DFT results

compound; space group; case; functional; remark; result
stannite-type Cu2CdSnTe4; -; +0.75% uniaxial strain along [100]; r²SCAN; -; min. optical phonon freq. at Γ (imag. as negative) 44.00 1/cm
Ba2SrPbSe4; P2/m; -; PET-OMat-S (machine-learned potential); -; min. optical phonon freq. at Γ (imag. as negative) 33.62 1/cm
ordered W0.5Mo0.5Si0.5Ge1.5; Amm2; -; PBEsol+DMFT; -; "maximum dynamically screened moment of a d shell in the paramagnetic state 0.028 μ_B; maximum instantaneous local moment of a d shell 1.697 μ_B; m*/m_band 1.037"
FrYSe2; R-3m; -; r²SCAN+D3(BJ)-ATM; -; low-frequency dielectric constant 11.8
calcium indium oxide; Fd-3m; -; r²SCAN; doubtful; hole effective mass mh* harmonically averaged over directions 1.806 m_0
Ba3SnS4; Pmm2; -; GGA-PBEsol; -; "hole effective mass mh* harmonically averaged over directions 0.468 m_0; Hill shear modulus 19.33 GPa; E_Hill 50.28 GPa; Poisson's ratio (Voigt–Reuss–Hill average) 0.300; longitudinal sound velocity vl (polycrystalline) 3.861 km/s"
HfNiZn2; F-43m; on the lattice of HfPdZn2; LDA; "doubtful: differences from other cells or methods may come from unequal k-meshes, smearings or other settings; without LO-TO splitting"; highest optical phonon frequency at Γ 181 1/cm
Zn3InGaS6; R3m; -; LDA; -; average electron effective mass 0.18 m_0